Ta (space group Im-3m), Mn migration by the interstitial mechanism | DFT (r2SCAN) (remark: this method missed its lab check; a lower path may be missing) | highest saddle-point energy relative to the substitutional solute: 3.14 eV
Zr (space group P6<sub>3</sub>/mmc, no. 194), Ru diffusing interstitially | RPBE on r2SCAN geometries (remark: the same calculation in r2SCAN missed its lab check) | highest saddle-point energy relative to the substitutional solute: 0.98 eV